Simulation summary

According to r2SCAN meta-GGA, rhombohedral ScZrAl$_{2}$ (space group R3m, rhombohedral) has a net moment of 0.06 μB/atom. At the r2SCAN meta-GGA level, Na2MoO4 (space group I-42d) shows a net moment of 0.00 μB/atom. At the HSE06 hybrid DFT level, LiAl(CO3)2 (space group R-3) shows an energy of formation of -2.01 eV/atom. According to r2SCAN meta-GGA, tetragonal Na$_{2}$NbF$_{6}$ (space group P4$_{2}$/mnm, tetragonal) has an energy of formation of -3.21 eV/atom. According to r2SCAN+rVV10, Mg(OH)2·H2O (space group P21) has a density of 2.23 g/cm³ and a cohesive energy of 4.02 eV/atom. According to r2SCAN meta-GGA, tetragonal MnCoPt (space group P4/nmm, tetragonal) has a volume of 13.5 Å³/atom. At the a learned potential, on a structure that the potential relaxed and DFT didn't level, triclinic Ba$_{2}$Ge$_{5}$S$_{12}$ (space group P1, triclinic) shows a volume by a learned potential, on a structure that it relaxed and DFT didn't of 23.55 Å³ per atom, a formation energy by a learned potential, on a structure that it relaxed and DFT didn't of -0.891 eV per atom and an energy above rivals by a learned potential, on a structure that it relaxed and DFT didn't of 48 meV per atom. According to HSE06 hybrid DFT, tetragonal KNaVF$_{6}$ (space group P4/nmm, tetragonal) has a computed least direct gap of 3.37 eV. According to r2SCAN meta-GGA, La6Sb4Te7 (space group Pmm2) has a net moment of 0.00 μB/atom. At the HSE06 hybrid DFT level, rhombohedral TiSnO$_{3}$ (space group R$\bar{3}$, rhombohedral) shows a net moment of 0.00 μB/atom. At the r2SCAN+rVV10 level, tetragonal RbTl$_{3}$S$_{4}$ (space group P4/mcc, tetragonal) shows a computed band gap of 1.50 eV. According to r2SCAN meta-GGA, tetragonal TiNi$_{8}$ (space group I4/mmm, tetragonal) has a density of 8.75 g/cm³, an energy above competing phases of 31 meV/atom, a cohesive energy of 4.83 eV/atom and a states at Fermi level of 0.81 per eV per atom. According to r2SCAN+U, cubic Co$_{3}$F$_{4}$ (space group Fd$\bar{3}$m, cubic) (remark: the magnetic order is undecided) has a largest atomic moment of 2.51 μB, a magnetisation of 0.96 T, a size of the spin polarisation at Fermi level of 88 % and a lead of parallel spins over the best other order of 0.0 meV per magnetic atom. At the DFT (PBE) level, orthorhombic MoOsB (space group Pnma, orthorhombic) shows a volume of 12.1 Å³/atom. At the r2SCAN meta-GGA level, KRu(SO4)2 (space group R-3) shows a volume of 13.1 Å³/atom. According to r2SCAN0, tetragonal Li$_{2}$MgF$_{4}$ (space group P4$_{1}$22, tetragonal) has a computed least direct gap of 11.57 eV, a density of 2.77 g/cm³ and an energy above competing phases of 18 meV/atom.